First-principles data

Within HSE, the (001) surface of MgPd2As in Pnma (11.2 Å film) (remark: doubtful: it includes the strain energy of another functional's geometry) is found to have a surface energy γ of 1.02 J m⁻².
an In₂GaAs₂Sb(10-10) slab in P-3m1, #164 (film thickness 10.2 Å) was studied in PET-OMat-S (machine-learned potential), where its surface energy γ equals 0.16 J m⁻².